First-principles data

Calculations on a (103)-oriented surface of GaInZnSe₄ (space group I4̄, No. 82) with r²SCAN yield a γ_surf of 0.53 J m⁻².
With r²SCAN, we obtain for a (0001)-oriented surface of WHgN₂ (space group P6₃/mmc, No. 194) (remark: perhaps lowered by a distortion) a γ_surf of 0.36 J m⁻².
Calculations on a (0001)-oriented surface of Bi₃AsTe₆ (space group R3m, No. 160) with r2SCAN+D4 yield a γ_surf of 0.13 J m⁻².
Calculations on a (101)-oriented surface of Zr₃Sr₄O₁₀ (space group Fmm2, No. 42) with r²SCAN yield a γ_surf of 1.11 J m⁻².
With r2SCAN+rVV10, we obtain for a (321)-oriented surface of thallium gallium telluride (space group I4/mcm, No. 140) a γ_surf of 0.37 J m⁻².
Calculations on the (111) surface of Hf2TcIr (space group Fm-3m) with r²SCAN yield a γ_surf of 2.95 J m⁻².
Calculations on a (015)-oriented surface of Cu₄Pr₃Si₄ (space group Immm, No. 71) with r²SCAN yield a γ_surf of 1.39 J m⁻².
Calculations on a (121)-oriented surface of Er₄LiGe₄ (space group Pnma, No. 62) with r²SCAN yield a γ_surf of 1.19 J m⁻².
With r²SCAN, we obtain for a (111)-oriented surface of Ga₃Zn₂Mg₃ (space group Pmmm, No. 47) a γ_surf of 0.67 J m⁻².
With r²SCAN, we obtain for the (213) surface of Ta5Ge3 (space group I4/mcm) a γ_surf of 2.03 J m⁻².
Calculations on a (211)-oriented surface of La₂PbS₄ (space group I4̄2d, No. 122) with r2SCAN+rVV10 yield a γ_surf of 0.80 J m⁻².
With r²SCAN, we obtain for a (202̄1)-oriented surface of titanium(II) sulfide (space group P6̄m2, No. 187) a γ_surf of 1.71 J m⁻².
With GGA-PBEsol, we obtain for a (110)-oriented surface of B20 RuGe (space group P2₁3, No. 198) a γ_surf of 1.94 J m⁻².
Calculations on a (001)-oriented surface of Sn₂AgAs₃ (space group Cc, No. 9) with r2SCAN+rVV10 yield a γ_surf of 0.67 J m⁻².
With r2SCAN+rVV10, we obtain for a (001)-oriented surface of Bi₄Na₂O₇ (space group P1̄, No. 2) a γ_surf of 0.17 J m⁻².
With r2SCAN+rVV10, we obtain for a (010)-oriented surface of Li₂SiS₃ (space group Cc, No. 9) a γ_surf of 0.64 J m⁻².
With r²SCAN, we obtain for a (230)-oriented surface of ZnCu₂SiSe₂S₂ (space group Pc, No. 7) (remark: perhaps lowered by a distortion) a γ_surf of 0.41 J m⁻².
With r²SCAN, we obtain for a (232)-oriented surface of RbCO₂N₄ (space group P1̄, No. 2) a γ_surf of 0.13 J m⁻².
Calculations on a (202̄1)-oriented surface of Rh₆SrSi₄ (space group P6̄m2, No. 187) with r²SCAN yield a γ_surf of 1.77 J m⁻².
Calculations on a (010)-oriented surface of Ni₅Fe₂Zr₂ (space group C2/m, No. 12) with r²SCAN yield a γ_surf of 2.39 J m⁻².
With r²SCAN, we obtain for a (100)-oriented surface of AlInCu₂Se₂S₂ (space group P1, No. 1) a γ_surf of 0.47 J m⁻².
With r²SCAN, we obtain for a (100)-oriented surface of ZnPt₂Ti₃ (space group Pmma, No. 51) a γ_surf of 1.88 J m⁻².
Calculations on the (103) surface of SmCo2P2 (space group I4/mmm) with r²SCAN yield a γ_surf of 1.30 J m⁻².
With r²SCAN, we obtain for a (310)-oriented surface of Co₇Fe₃ (space group C2/m, No. 12) a γ_surf of 2.69 J m⁻².
Calculations on a (111)-oriented surface of Bi₄Au₃Sm₃ (space group I4̄3d, No. 220) with r²SCAN (remark: may be polar) yield a γ_surf of 0.86 J m⁻².
Calculations on the (120) surface of Li2FeSiO4 (space group Pmn21) with r²SCAN yield a γ_surf of 0.66 J m⁻².
Calculations on the (201) surface of Ti2NbBi (space group P42/mmc) with DFT-LDA yield a γ_surf of 1.71 J m⁻².
With r²SCAN, we obtain for a (112)-oriented surface of InZr₂Sc (space group I4/mmm, No. 139) a γ_surf of 1.44 J m⁻².
Calculations on the (211) surface of Hg8In (space group I4/mmm) with r2SCAN+rVV10 yield a γ_surf of 0.48 J m⁻².
Calculations on the (201) surface of Mg2Ge2SbP3 (space group C2) with r²SCAN yield a γ_surf of 0.68 J m⁻².
With GGA-PBEsol, we obtain for a (101)-oriented surface of MnP-type tungsten phosphide (space group Pnma, No. 62) a γ_surf of 1.78 J m⁻².
Calculations on a (021)-oriented surface of BaRb₂O₂ (space group Pbcn, No. 60) with r²SCAN yield a γ_surf of 0.33 J m⁻².